First-principles data

r²SCAN gives LaIrO5 (P-1) (remark: has imaginary modes; without LO-TO splitting) a highest phonon wavenumber at q = 0 (without LO–TO splitting) of 820 cm-1.

r2SCAN + SOC gives ZrNiH3 (Cmcm) (remark: The undoped crystal's own electrons and holes change the coefficient by 10 μV/K or more up to 10²¹ per cm³ at 300 K, up to 10²¹ at 600 K and up to 10²¹ at 900 K, and the second set's often at heavier doping and lower temperature too. Those values hang on the overlap, and on giving electrons and holes the same relaxation time. r2SCAN can close a real gap) an intrinsic S at T = 300 K (DOS scattering model) of -7 μV K⁻¹, an intrinsic S at T = 600 K (DOS scattering model) of -13 μV K⁻¹ and an intrinsic S at T = 900 K (DOS scattering model) of -19 μV K⁻¹.

r²SCAN gives ZnGeN2 (P21/c) (at 300 K) a frequency ω at which the normalized cumulative κL of 100 nm grains reaches 50% of 97 cm-1 and a frequency ω at which the normalized cumulative κL of 100 nm grains reaches 90% of 203 cm-1.

r²SCAN gives RbIn(SeO4)2 (R-3) an rms thermal displacement of O atoms parallel to c at 298 K of 0.154 Å and a root-mean-square displacement of oxygen perpendicular to the c axis at 298 K of 0.126 Å.